When a single Au atom adsorbed on clean TiN(100) is calculated with RPBE (remark: the same calculation in r2SCAN+rVV10 missed its lab check on barriers; the program warned about an electronic state), the hopping diffusion barrier in the easiest direction is 0.105 eV.